At the r2SCAN-D4/SMD//B3LYP-D4 level, Si-N bond breaking by H2O (aqueous, Si3N4 cluster model SiF$_3$-N(SiH$_3$)$_2$) (associative mechanism, in pure water, 4 extra water molecules treated explicitly) (remark: this method missed its lab check; ωB97M-V's Si-N barriers are far below those from measured etch rates) shows an activation free energy at 25 °C (largest rise from the reactants or any earlier minimum) of 30.7 kJ/mol and a log10 k (Eyring, per bond, k in s⁻¹, 25 °C, pure water) of 7.4.
At the r2SCAN-D4/SMD//B3LYP-D4 level, OH⁻-mediated Si–Ge bond scission in the SiGe model cluster SiH$_2$(GeH$_3$)-GeH$_3$ in water (associative pathway, 4 additional explicit waters, etchant concentration 1 mol/L) (remark: this method missed its lab check; ωB97M-V's barriers for Ge and SiGe are far above those from measured etch rates) shows an activation free energy at 25 °C (largest rise from the reactants or any earlier minimum) of 52.9 kJ/mol and a log10 of the Eyring rate constant per bond (s⁻¹) at 25 °C and 1 M etchant of 3.5.
According to ωB97M-V/SMD//B3LYP-D4, the aqueous cleavage of the Si-N bond of Si(NHSiH3)2(NH2)-NH2 (a cluster model of silicon nitride) by H2F3⁻ (3 further explicit waters, etchant at 1 mol/L, a second alternative to the lowest path found, associative path) (remark: this method missed its lab check; ωB97M-V's Si-N barriers are far below those from measured etch rates) has an activation free energy at 25 °C (largest rise from the reactants or any earlier minimum) of 33.4 kJ/mol.
According to LC-ωPBE-D3(BJ)/SMD//B3LYP-D4, the aqueous cleavage of the Al-O bond of [Al(OH)3-OSi(OH)3]⁻ (a cluster model of a silicate of Al) by water (3 further explicit waters, in pure water, hydrolysis) (remark: this method missed its lab check; the metal has fewer neighbors than in many solids, so may react far more easily than its film; the metal may hold too few waters; ωB97M-V's barriers on metals are below measured ones; forms with a further bridge, which can be much lower, were left out) has an activation free energy at 25 °C (largest rise from the reactants or any earlier minimum) of 57.7 kJ/mol and a log10 k (Eyring, per bond, k in s⁻¹, 25 °C, pure water) of 2.7.
According to ωB97M-V/SMD//B3LYP-D4, wet-etch acid hydrolysis of the Si-C bond of Si(OH)$_3$-CF$_3$ by H$_3$O⁺ in water (cluster model of a low-κ film as made or after plasma) (3 additional explicit H₂O, etchant at 1 mol L⁻¹, alternative pathway (associative) rather than the lowest found) (remark: this method missed its lab check; probably too high, as the hydronium must stay beside the bond) has an activation free energy at 25 °C (largest rise from the reactants or any earlier minimum) of 153.9 kJ/mol.
At the PBE0-D3(BJ)/SMD//B3LYP-D4 level, the aqueous hydrolysis by water of the Sc-O bond in the scandium silicate cluster model Sc(OH)$_2$(H$_2$O)-OSi(OH)$_3$ (+3 explicit H2O, pure H2O, hydrolysis) (remark: this method missed its lab check; the metal has fewer neighbors than in many solids, so may react far more easily than its film; the metal may hold too few waters; ωB97M-V's barriers on metals are below measured ones; forms with a further bridge, which can be much lower, were left out) shows an activation free energy at 25 °C (largest rise from the reactants or any earlier minimum) of 45.9 kJ/mol and a log10 k (Eyring, per bond, k in s⁻¹, 25 °C, pure water) of 4.8.
According to DLPNO-CCSD(T)/CBS//B3LYP-D4 plus ωB97M-V/SMD solvation, the wet-chemical oxidation of silicon by an aqueous HF/H$_2$O$_2$ mixture as modeled at the Si-Si bond of the SiH(SiH$_3$)(OH)-SiH$_3$ cluster (3 extra explicit water molecules, etchant 1 M with components pre-complexed, non-lowest alternative, multi-step oxidation) (remark: this method missed its lab check) has an activation free energy at 25 °C (largest rise from the reactants or any earlier minimum) of 107.6 kJ/mol.
According to r2SCAN-D4/SMD//B3LYP-D4, the aqueous cleavage of the Si-O bond of Si(CH$_3$)$_2$-O in the ring Si(CH$_3$)$_2$O(SiH$_2$O) (a cluster model of a low-k organosilicate) by H$_3$PO$_4$ (associative pathway, 3 additional explicit waters, etchant concentration 1 mol/L) (remark: this method missed its lab check) has an activation free energy at 25 °C (largest rise from the reactants or any earlier minimum) of 49.5 kJ/mol and a log10 of the Eyring rate constant per bond (s⁻¹) at 25 °C and 1 M etchant of 4.1.
According to r2SCAN-D4/SMD//B3LYP-D4, the splitting of the Si–Si bond of the SiGe model cluster Si(OH)$_3$-Si(SiH$_3$)(GeH$_3$)$_2$ on reaction with the F⁻ anion under aqueous conditions (associative pathway, 3 additional explicit waters, etchant concentration 1 mol/L) (remark: this method missed its lab check) has an activation free energy at 25 °C (largest rise from the reactants or any earlier minimum) of 36.6 kJ/mol and a log10 of the Eyring rate constant per bond (s⁻¹) at 25 °C and 1 M etchant of 6.4.
According to PBE0-D3(BJ)/SMD//B3LYP-D4, the aqueous cleavage of the Si-O bond of Si(CF3)(OH)2-OSiH3 (a cluster model of a low-k film or a silane's monolayer) by acid hydrolysis with H3O⁺ (3 further explicit waters, etchant at 1 mol/L, an alternative to the lowest path found, associative path) (remark: this method missed its lab check; probably too high, as the hydronium must stay beside the bond) has an activation free energy at 25 °C (largest rise from the reactants or any earlier minimum) of 89.2 kJ/mol.
At the ωB97M-V/SMD//B3LYP-D4 level, the reaction of HBr with Al(OH)$_2$(H$_2$O)–OAl(OH)$_2$(H$_2$O) (model compound for Al$_2$O$_3$) that cleaves the Al–O linkage in aqueous solution (pathway via initial coordination of the entering group to the metal, an alternative to the lowest one located, 3 additional explicit waters, preassembled etchant at 1 mol/L) (remark: this method missed its lab check; the vibrations don't confirm a saddle; the metal has fewer neighbors than in many solids, so may react far more easily than its film; the metal may hold too few waters; ωB97M-V's barriers on metals are below measured ones; forms with a further bridge, which can be much lower, were left out) shows an activation free energy at 25 °C (largest rise from the reactants or any earlier minimum) of 65.3 kJ/mol.
At the r2SCAN-D4/SMD//B3LYP-D4 level, the Si(NHSiH$_3$)(OH)$_2$-NHSiH$_3$ + 2 HF reaction in water (Si–N cleavage, silicon nitride cluster model) (1 M pre-complexed etchant, +3 explicit H2O, associative route) (remark: this method missed its lab check; ωB97M-V's Si-N barriers are far below those from measured etch rates) shows an activation free energy at 25 °C (largest rise from the reactants or any earlier minimum) of 46.2 kJ/mol and a log10 of the reaction rate per bond in 1/s from the Eyring equation at 25 °C with the preassociated etchant complex at 1 M of 4.7.
According to ωB97M-V/C-PCM//B3LYP-D4, the aqueous oxidation of the Si-P bond of Si(OH)3-PH2 (a cluster model of phosphorus-doped silicon) by peracetic acid (extra explicit H2O: 3, etchant: 1 mol/L, reaction type: multistep oxidation) (remark: this method missed its lab check; B3LYP-D4 and ωB97M-V disagree, so the saddle may be misplaced) has an activation free energy at 25 °C (largest rise from the reactants or any earlier minimum) of 89.6 kJ/mol and a log10 of the Eyring rate constant per bond (s⁻¹) at 25 °C and 1 M etchant of -2.9.
At the LC-ωPBE-D3(BJ)/SMD//B3LYP-D4 level, the aqueous cleavage of the Ti-N bond of Ti(OOH)(OH)2-NHTi(OH)3 (a cluster model of titanium nitride in peroxide) by HCl (pathway via initial coordination of the entering group to the metal, an alternative to the lowest one located, 3 additional explicit waters, preassembled etchant at 1 mol/L) (remark: this method missed its lab check; rough, as a constrained structure stands in for a saddle; the metal has fewer neighbors than in many solids, so may react far more easily than its film; the metal may hold too few waters; ωB97M-V's barriers on metals are below measured ones; forms with a further bridge, which can be much lower, were left out) shows an activation free energy at 25 °C (largest rise from the reactants or any earlier minimum) of 71.6 kJ/mol.
According to ωB97M-V/C-PCM//B3LYP-D4, the reaction in which HO$_2$⁻ in water oxidizes the silicon–silicon bond of the Si model cluster Si(SiH$_3$)(OH)$_2$-SiH$_3$ (etchant conc. 1 M, multistep oxidation, 0 extra explicit H2O) (remark: this method missed its lab check; with so few waters the barrier may be far off) has an activation free energy at 25 °C (largest rise from the reactants or any earlier minimum) of 23.6 kJ/mol and a log10 of the Eyring rate constant per bond (s⁻¹) at 25 °C and 1 M etchant of 8.7.
At the PBE0-D3(BJ)/SMD//B3LYP-D4 level, the aqueous hydrolysis of the silicon model compound Si(SiH$_3$)(OH)$_2$-SiH$_3$ at the Si-Si bond (no further explicit waters, etchant at 1 mol/L, direct path with no adduct) (remark: this method missed its lab check) shows an activation free energy at 25 °C (largest rise from the reactants or any earlier minimum) of 137.6 kJ/mol and a log10 k (Eyring, per bond, k in s⁻¹, 25 °C, pure water) of -11.3.
At the PBE0-D3(BJ)/SMD//B3LYP-D4 level, the aqueous oxidation of the Si-Sb bond of SiH2(OH)-SbH2 (a cluster model of antimony-doped silicon) by peracetic acid with HF (3 further explicit waters, etchant at 1 mol/L, its parts already together, one-step oxidation) (remark: this method missed its lab check) shows an activation free energy at 25 °C (largest rise from the reactants or any earlier minimum) of 67.6 kJ/mol and a log10 of the reaction rate per bond in 1/s from the Eyring equation at 25 °C with the preassociated etchant complex at 1 M of 1.0.
At the ωB97M-V/C-PCM//B3LYP-D4 level, the aqueous cleavage of the Ge-Si bond of GeH2F-SiH3 (a cluster model of SiGe) by HF2⁻ (3 further explicit waters, etchant at 1 mol/L, associative path) (remark: this method missed its lab check; rough, as its top isn't a saddle; ωB97M-V's barriers for Ge and SiGe are far above those from measured etch rates) shows an activation free energy at 25 °C (largest rise from the reactants or any earlier minimum) of 156.6 kJ/mol and a log10 of the Eyring rate constant per bond (s⁻¹) at 25 °C and 1 M etchant of -14.6.
According to LC-ωPBE-D3(BJ)/SMD//B3LYP-D4, the aqueous oxidation of the Al-As bond of AlCl2(H2O)-AsH2 (a cluster model of AlAs) by H2O2 (3 further explicit waters, etchant at 1 mol/L, an alternative to the lowest path found, multistep oxidation) (remark: this method missed its lab check; the metal has fewer neighbors than in many solids, so may react far more easily than its film; the metal may hold too few waters; ωB97M-V's barriers on metals are below measured ones) has an activation free energy at 25 °C (largest rise from the reactants or any earlier minimum) of 68.6 kJ/mol.
At the PBE0-D3(BJ)/SMD//B3LYP-D4 level, hydrolysis of the Si–Ge bond in the SiGe cluster model Si(GeH$_3$)(OH)$_2$-GeH$_3$ by H2O in aqueous solution (associative mechanism, in pure water, 4 extra water molecules treated explicitly) (remark: this method missed its lab check; ωB97M-V's barriers for Ge and SiGe are far above those from measured etch rates) shows an activation free energy at 25 °C (largest rise from the reactants or any earlier minimum) of 67.1 kJ/mol and a log10 k (Eyring, per bond, k in s⁻¹, 25 °C, pure water) of 1.0.
At the r2SCAN-D4/SMD//B3LYP-D4 level, Si–Ge bond oxidation in Si(OH)$_2$F-GeH$_3$ (SiGe cluster model) by aqueous H$_2$O$_2$ (extra explicit H2O: 3, etchant: 1 mol/L, reaction type: multistep oxidation) (remark: this method missed its lab check; ωB97M-V's barriers for Ge and SiGe are far above those from measured etch rates) shows an activation free energy at 25 °C (largest rise from the reactants or any earlier minimum) of 40.1 kJ/mol and a log10 of the Eyring rate constant per bond (s⁻¹) at 25 °C and 1 M etchant of 5.8.
At the PBE0-D3(BJ)/SMD//B3LYP-D4 level, Si-N bond breaking by H2O (aqueous, Si3N4 cluster model Si(OH)$_3$-NHSiH$_3$) (1 extra explicit H2O, pure water, associative mechanism) (remark: this method missed its lab check; ωB97M-V's Si-N barriers are far below those from measured etch rates) shows an activation free energy at 25 °C (largest rise from the reactants or any earlier minimum) of 91.6 kJ/mol and a log10 k (Eyring, per bond, k in s⁻¹, 25 °C, pure water) of -3.3.
According to ωB97M-V/SMD//B3LYP-D4, Si-N bond breaking by H2O (NH$_3$-assisted, aqueous, Si3N4 cluster model Si(NH$_2$)F$_2$-N(SiH$_3$)$_2$) (associative pathway, 3 additional explicit waters, etchant concentration 1 mol/L) (remark: this method missed its lab check; ωB97M-V's Si-N barriers are far below those from measured etch rates) has an activation free energy at 25 °C (largest rise from the reactants or any earlier minimum) of 34.5 kJ/mol, a log10 of the Eyring rate constant per bond (s⁻¹) at 25 °C and 1 M etchant of 6.7 and a log10 k$_{Eyring}$ (second order, per bond, k in L mol⁻¹ s⁻¹, dilute limit, 25 °C) of 6.7.
According to r2SCAN-D4/SMD//B3LYP-D4, the reaction of HF with Ge(OH)$_3$–OGe(OH)$_3$ (model compound for GeO$_2$) that cleaves the Ge–O linkage in aqueous solution (associative pathway, 6 additional explicit waters, etchant concentration 1 mol/L) (remark: this method missed its lab check) has an activation free energy at 25 °C (largest rise from the reactants or any earlier minimum) of 16.8 kJ/mol and a log10 of the Eyring rate constant per bond (s⁻¹) at 25 °C and 1 M etchant of 9.8.
According to r2SCAN-D4/SMD//B3LYP-D4, the Ge-Ge bond-breaking attack of NH$_2$O⁻(aq) on the Ge(GeH$_3$)$_2$(OH)-GeH$_3$ cluster model of germanium (associative pathway, 3 additional explicit waters, etchant concentration 1 mol/L) (remark: this method missed its lab check; ωB97M-V's barriers for Ge and SiGe are far above those from measured etch rates) has an activation free energy at 25 °C (largest rise from the reactants or any earlier minimum) of 67.7 kJ/mol and a log10 of the Eyring rate constant per bond (s⁻¹) at 25 °C and 1 M etchant of 0.9.
According to ωB97M-V/C-PCM//B3LYP-D4, hydrolysis of the Si–O bond in the SiO$_2$ cluster model SiF$_3$-OSiH$_3$ by H2O in aqueous solution (1 extra explicit H2O, pure water, associative mechanism) (remark: this method missed its lab check) has an activation free energy at 25 °C (largest rise from the reactants or any earlier minimum) of 62.1 kJ/mol and a log10 k (Eyring, per bond, k in s⁻¹, 25 °C, pure water) of 1.9.
At the ωB97M-V/SMD//B3LYP-D4 level, the aqueous cleavage of the Si-Si bond of SiH2-SiH2 in the ring SiH2(SiH2)5 (a cluster model of amorphous silicon) by HF (associative pathway, 3 additional explicit waters, etchant concentration 1 mol/L) (remark: this method missed its lab check) shows an activation free energy at 25 °C (largest rise from the reactants or any earlier minimum) of 99.9 kJ/mol, a log10 of the Eyring rate constant per bond (s⁻¹) at 25 °C and 1 M etchant of -4.7 and a log10 k$_{Eyring}$ (second order, per bond, k in L mol⁻¹ s⁻¹, dilute limit, 25 °C) of -4.7.
At the PBE0-D3(BJ)/SMD//B3LYP-D4 level, the aqueous cleavage of the Ge-Ge bond of GeH-Ge at a corner of a ten-atom cage cut from germanium and capped with H, as on a (111) face (a cluster model of germanium) by HF (3 further explicit waters, etchant at 1 mol/L, dissociative path) (remark: this method missed its lab check; ωB97M-V's barriers for Ge and SiGe are far above those from measured etch rates) shows an activation free energy at 25 °C (largest rise from the reactants or any earlier minimum) of 178.4 kJ/mol and a log10 of the Eyring rate constant per bond (s⁻¹) at 25 °C and 1 M etchant of -18.5.
According to PBE0-D3(BJ)/SMD//B3LYP-D4, the aqueous cleavage of the Si-H bond of SiH(NH2)2-H (a cluster model of hydrogen-rich nitride or polysilazane) by water (associative mechanism, in pure water, 3 extra water molecules treated explicitly) (remark: this method missed its lab check; another path, with a much lower barrier, may be taken instead) has an activation free energy at 25 °C (largest rise from the reactants or any earlier minimum) of 70.5 kJ/mol and a log10 k (Eyring, per bond, k in s⁻¹, 25 °C, pure water) of 0.4.
At the LC-ωPBE-D3(BJ)/SMD//B3LYP-D4 level, OH⁻-mediated Ge–Si bond scission in the SiGe model cluster Ge(SiH$_3$)(OH)F-SiH$_3$ in water (associative pathway, 3 additional explicit waters, etchant concentration 1 mol/L) (remark: this method missed its lab check; ωB97M-V's barriers for Ge and SiGe are far above those from measured etch rates) shows an activation free energy at 25 °C (largest rise from the reactants or any earlier minimum) of 96.5 kJ/mol and a log10 of the Eyring rate constant per bond (s⁻¹) at 25 °C and 1 M etchant of -4.1.
At the ωB97M-V/SMD//B3LYP-D4 level, the aqueous cleavage of the Si-Cl bond of Si(SiH3)3-Cl (a cluster model of silicon after a halogen's etch) by HO2⁻ (keeping its O-O bond) (3 additional explicit H₂O, etchant at 1 mol L⁻¹, alternative pathway (associative) rather than the lowest found) (remark: this method missed its lab check; rough, as a constrained structure stands in for a saddle) shows an activation free energy at 25 °C (largest rise from the reactants or any earlier minimum) of 23.1 kJ/mol.
According to DLPNO-CCSD(T)/CBS//B3LYP-D4 plus ωB97M-V/SMD solvation, the aqueous oxidation of the Ge-H bond of GeH3-H by H2O2 with NH3 (3 further explicit waters, etchant at 1 mol/L, its parts already together, one-step oxidation) (remark: this method missed its lab check; B3LYP-D4 and ωB97M-V disagree, so the saddle may be misplaced; ωB97M-V's barriers for Ge and SiGe are far above those from measured etch rates) has an activation free energy at 25 °C (largest rise from the reactants or any earlier minimum) of 141.8 kJ/mol and a log10 of the reaction rate per bond in 1/s from the Eyring equation at 25 °C with the preassociated etchant complex at 1 M of -12.0.